First-principles data

According to LDA, a (10-10) thin film of NbN (about 8 Å thick, with hafnium in place of the outermost niobium) has a work function φ of 3.44 eV.